Crystal	Symmetry	Functional	Result
TlCm3O6	Cmc21	r2SCAN meta-GGA	Cm 5f electron count per atom (filled states) 7.1; centre of the filled Cm 5f band with respect to the valence band maximum -1.16 eV; O 2p orbital occupancy per atom 4.8; normalized first moment of the occupied O 2p projected density of states about the VBM -2.87 eV
MnSnSe3	P21/m	r²SCAN+rVV10	Mn 3d orbital occupancy per atom 5.3; occupied Mn 3d band centre relative to E_F -3.31 eV; Sn 5s orbital occupancy per atom 1.4; occupied Sn 5s band centre relative to E_F -7.39 eV; Sn 5p orbital occupancy per atom 2.0; Se 4p orbital occupancy per atom 4.6
LiUCl6	C2	r²SCAN+rVV10	U 6d orbital occupancy per atom 2.5; U 5f orbital occupancy per atom 2.7; normalized first moment of the occupied U 5f projected density of states about the VBM -1.25 eV; Cl 3p orbital occupancy per atom 5.3; normalized first moment of the occupied Cl 3p projected density of states about the VBM -2.23 eV
Ba4InGa3	Pmm2	r2SCAN meta-GGA	Ga 4s orbital occupancy per atom 1.4; occupied Ga 4s band centre relative to E_F -5.73 eV; Ga 4p orbital occupancy per atom 2.8; occupied Ga 4p band centre relative to E_F -1.43 eV